crystal  symmetry  functional  result
SrAgSn  Pnma  r²SCAN  main component V_zz of the EFG tensor at Sn 12.1 ×10²¹ V/m²; asymmetry parameter of the electric field gradient at Sn 0.23
Sc5Pt2As  I4/mcm, #140  r²SCAN  main component V_zz of the EFG tensor at As 2.85 ×10²¹ V/m²; asymmetry parameter of the electric field gradient at As 0.00; magnitude of e²qQ/h at the As site 21.4 MHz; highest-frequency As NQR line 10.7 MHz